{"formula": "monoclinic SrGeSb2O8", "sg": "C2/m", "xc": "CAM-B3LYP", "lowest optical phonon at the zone centre (negative if imaginary) [cm⁻¹]": -42.67}
{"formula": "tetragonal Rb2TeO2F4", "sg": "I4/m", "xc": "SevenNet-l3i5 (machine-learned potential)", "volume [Å³/atom]": 21}